Simulation summary

When the (21-30) surface of 2H-CuInO2 (P63/mmc) is calculated with r2SCAN+U, the surface energy γ is 1.02 J/m².

We ran DFT-r2SCAN on the (001) facet of Hf2GeSiTe2 (P-4m2) and found that its surface energy γ is 0.06 J/m².

We ran r2SCAN+U+rVV10 on the (010) facet of Cu(CO)(N2)(BF4) (Cm) (remark: perhaps lowered by a distortion) and found that its surface energy γ is 0.21 J/m².

We ran DFT-r2SCAN on the (116) facet of Sc4Rh3Ir (I4/mmm) and found that its surface energy γ is 1.99 J/m².

When the (20-21) facet of CaV2O6 (P-3) is calculated with DFT-r2SCAN, the surface energy γ is 0.35 J/m².

When the (011) surface of KCaAg8Au2 (Pmmm) is calculated with DFT-PBEsol, the surface energy γ is 0.80 J/m².

We ran r2SCAN+rVV10 on the (21-30) facet of KGeAs (P63mc) and found that its surface energy γ is 0.59 J/m².

When the (201) surface of Hf2Co2SnTe (P-4m2) (no spin) is calculated with r2SCAN+rVV10 (remark: may be polar), the surface energy γ is 2.18 J/m².

When the (0001) facet of BaLa4Si3O13 (P-6) is calculated with DFT-r2SCAN (remark: may be polar), the surface energy γ is 1.62 J/m².

When the (20-1) facet of Mg2RhSi2 (C2/m) is calculated with DFT-r2SCAN, the surface energy γ is 1.04 J/m².

We ran r2SCAN+rVV10 on the (131) facet of Rb2Cu3Se3 (Cmcm) (remark: perhaps lowered by a distortion) and found that its surface energy γ is 0.24 J/m².

When the (100) facet of (ClF2)(AsF6) (C2/c) is calculated with r2SCAN+rVV10, the surface energy γ is 0.13 J/m².

When the (0001) surface of LaCu2BS4 (P3121) is calculated with DFT-r2SCAN, the surface energy γ is 0.67 J/m².

We ran DFT-r2SCAN on the (110) facet of BeCo2S4 (Fd-3m) (nonmagnetic calculation) (remark: may be polar) and found that its surface energy γ is 1.09 J/m².

When the (101) facet of MnB4 (Pnnm) is calculated with DFT-r2SCAN, the surface energy γ is 2.06 J/m².

When the (01-12) facet of Mg3Hf5N8 (R-3m) is calculated with DFT-r2SCAN, the surface energy γ is 1.47 J/m².